| Crystal | Space group | System | Theory | Calculated band gap [eV] | experiment |
|---|---|---|---|---|---|
| VC (vanadium carbide) | - | (001) thin film, thickness of about 8 Å, with substitution of the outermost V by W | rev-vdW-DF2 | 0.00 | - |
| NiAs-type chromium monotelluride | - | (11-20) face, 8.2 Å thin film | RPBE | 0.00 | bulk CrTe (B8_1 (NiAs type), P63/mmc): band gap = 0 eV (metallic, no gap) |
| La1 O7 Ta1 Y2 | Cmcm | - | HSE06@PBE | 5.56 | - |
| Ge1 Mg2 N4 Sn1 | Pc | - | r2SCANh | 2.99 | - |
| CsRb5Au2Ge8 | Pmm2 | - | LDA | 0.81 | - |
| BiSbSeTe2 | C2/m | sheet, 1 layer | HSE06 | 1.09 | - |
| h-magnesium oxide | P6<sub>3</sub>/mmc | (11-20) face, 5.2 Å thin film | HSE06@PBE | 4.55 | bulk MgO (NaCl type, Fm-3m): band gap = 8.0 eV |
| anhydrite-type NaO<sub>4</sub>Cl | - | (001) face, 14.2 Å thin film | HSE06@PBE | 7.57 | - |